Simulation summary

densified a-SiO2, reaction Si-O + NH3 → Si-NH2 + H-O of one molecule with one Si-O bond, at one 1.63 Å bond picked for a low product, with the attacked Si bonded to 4 O, and the leaving O to 2 Si at an angle of 138° to the bond, in the product by r2SCAN+rVV10 (remark: the glass is a bond-switching model; other bonds change too) → atoms-in-molecules (AIM) charge on the Si undergoing attack 3.23 e, Bader charge of the leaving oxygen -1.46 e, Bader effective charge of the N atom originating from the molecule -1.64 e, AIM charge on the hydrogen atom being transferred 0.65 e